DFT results

At the DFT (r2SCAN) level, a Zn3Al gate on a-ZrO2 (remark: a learned potential made the glass) shows a work function of the parted electrode of 4.203 eV and a unrelaxed work of separation of 1.380 J/m². At the r2SCAN+rVV10 level, Ge (111) (Fd-3m) with a Bi2Ru2O7 (111) (Fd-3m) overlayer (remark: this method failed a lab check: work of separation) shows a work of separation of 2.00 J/m².